Computed values

| compound | space group | method | remark | E_mix (ref. InSbS3 and InSbTe3, both P3m1) [meV/atom] |
|---|---|---|---|---|
| monoclinic InSbTe2S | Cm | r2SCAN+D3(BJ)-ATM | doubtful: the cell and its end members may not have kept one structure | 35.19 |